Computed values

intermetallic TaMoRh2 [P4/mmm], superlattice with 3/3 periodicity / r2SCAN / formation energy -0.3 eV per atom
Sr2FeCuO4 (strontium iron copper oxide) [Amm2], superlattice with 1/1 periodicity / RPA@r2SCAN / formation energy -2.1 eV per atom
NaCuClI [P3m1] / PBEsol / formation energy -1.0 eV per atom
RbTlF2 (rubidium thallium fluoride) [Amm2], superlattice with 1/1 periodicity / LDA (remark: doubtful: it includes the strain energy of another functional's geometry) / formation energy -2.5 eV per atom
Sc3TiNi2 [P4/mmm] / MACE-MPA-0 (machine-learned potential) / formation energy -0.3 eV per atom
V2CoNiSi2 (vanadium cobalt nickel silicide) [P-3m1], superlattice with 2/2 periodicity / r2SCAN / formation energy -0.5 eV per atom
intermetallic TaRhCuNi3 [R3m] / HSE06 / formation energy -0.2 eV per atom
LiAuSe [Cmcm] / PBEsol (remark: doubtful: it relaxed to a cell whose proportions differ from the given one's by over 8%) / formation energy -0.6 eV per atom
intermetallic TiNbAl2 [P4/mmm], superlattice with 1/1 periodicity / HSE06 / formation energy -0.4 eV per atom
Ir3Sn [Pm-3m] / PET-OMAD-S (machine-learned potential) / formation energy 0.0 eV per atom
intermetallic Hf2Zn [I4/mmm] / r2SCAN / formation energy -0.2 eV per atom
HfZrCu2SnSiP2 [Pmm2], superlattice with 1/1 periodicity / HSE06 / formation energy -0.6 eV per atom